r2SCAN ΔSCF on r2SCAN+rVV10 geometries predicts that an O atom (bonded to O, and to O of the surface) of intact adsorbed O3 on bare m-HfO2(001) surface (at a coverage of 0.95/nm²) (remark: its lab check passed, but had no case like this; the surface is metastable, as it has a lower form; at best metastable, as a reacted form is lower; a bond of the surface opens; less sure, as electrons probably drifted into a level that the hole pulls down) has a core-level O 1s binding energy (from the vacuum level of the adsorbate-free surface, calibrated to one measured line) of 540.76 eV, a core-level O 1s binding-energy shift (relative to the substrate's own line) of 4.71 eV and a final-state (screening) part of the O 1s shift (relative to the substrate's own line) of 0.55 eV.